{"formula": "Ba4Pt2Br", "sg": "No. 166", "xc": "r2SCAN+rVV10", "ε_2^inter(0.5 eV)": 14, "ε_2^inter(0.75 eV)": 16, "ε_2^inter(1 eV)": 15, "ε_2^inter(1.25 eV)": 18, "ε_2^inter(1.5 eV)": 11, "ε_2^inter(2 eV)": 3.2}
{"formula": "VCuSb", "sg": "No. 129", "xc": "r²SCAN", "ε_2^inter(0.5 eV)": 30, "ε_2^inter(0.75 eV)": 26, "ε_2^inter(1 eV)": 23, "ε_2^inter(1.25 eV)": 16, "ε_2^inter(1.5 eV)": 18, "ε_2^inter(2 eV)": 18}
{"formula": "MgSn3Te4", "sg": "No. 123", "xc": "r2SCAN+rVV10", "ε_2^inter(3 eV)": 19, "ε_2^inter(5 eV)": 3.8}
{"formula": "Mg2Ni5Si4", "sg": "No. 69", "xc": "r²SCAN", "ε_2^inter(3 eV)": 10, "ε_2^inter(5 eV)": 9.4}
{"formula": "V2Ru3Pd3", "sg": "No. 47", "xc": "r²SCAN", "ε_2^inter(0.5 eV)": 75, "ε_2^inter(0.75 eV)": 81, "ε_2^inter(1 eV)": 81, "ε_2^inter(1.25 eV)": 73, "ε_2^inter(1.5 eV)": 63, "ε_2^inter(2 eV)": 51}
{"formula": "Cu9Al2Ge", "sg": "No. 123", "xc": "r²SCAN", "ε_2^inter(0.5 eV)": 72, "ε_2^inter(0.75 eV)": 29, "ε_2^inter(1 eV)": 18, "ε_2^inter(1.25 eV)": 11, "ε_2^inter(1.5 eV)": 9.0, "ε_2^inter(2 eV)": 6.5}
{"formula": "FeRh4CuAl2", "sg": "No. 123", "xc": "r²SCAN", "ε_2^inter(0.5 eV)": 21, "ε_2^inter(0.75 eV)": 19, "ε_2^inter(1 eV)": 23, "ε_2^inter(1.25 eV)": 27, "ε_2^inter(1.5 eV)": 30, "ε_2^inter(2 eV)": 26}
{"formula": "HfNbAg", "sg": "P4/nmm", "xc": "r²SCAN", "ε_2^inter(0.5 eV)": 34, "ε_2^inter(0.75 eV)": 30, "ε_2^inter(1 eV)": 26, "ε_2^inter(1.25 eV)": 21, "ε_2^inter(1.5 eV)": 20, "ε_2^inter(2 eV)": 23}
{"formula": "VWCoIr", "sg": "No. 47", "xc": "r²SCAN", "ε_2^inter(3 eV)": 24, "ε_2^inter(5 eV)": 12}
{"formula": "ScZr2InN", "sg": "No. 123", "xc": "r²SCAN", "ε_2^inter(0.5 eV)": 22, "ε_2^inter(0.75 eV)": 25, "ε_2^inter(1 eV)": 21, "ε_2^inter(1.25 eV)": 17, "ε_2^inter(1.5 eV)": 13, "ε_2^inter(2 eV)": 19}
{"formula": "La5SiTe4", "sg": "I4/m", "xc": "r2SCAN+rVV10", "ε_2^inter(0.5 eV)": 8.3, "ε_2^inter(0.75 eV)": 3.0, "ε_2^inter(1 eV)": 2.0, "ε_2^inter(1.25 eV)": 1.5, "ε_2^inter(1.5 eV)": 3.8, "ε_2^inter(2 eV)": 4.9}
{"formula": "Ca5PtAu4", "sg": "No. 123", "xc": "r²SCAN", "ε_2^inter(3 eV)": 5.2, "ε_2^inter(5 eV)": 4.9}